Task: estimate the r2SCAN+D3(BJ)-ATM result for Ti2NbN3 (Immm).
Answer: N(E) within ~0.2 eV of E_F 0.401 states/eV per atom

Q: What does PBEsol give for VTi2SiC4 (P3m1) (-1.5% axial strain in the [11-20] direction)?
A: The N(E) within ~0.2 eV of E_F is 0.349 states/eV per atom, the E(ε) − E(0) is 1.931 meV atom⁻¹ and the stress along the uniaxial loading direction (positive for tension) is -3.562 GPa.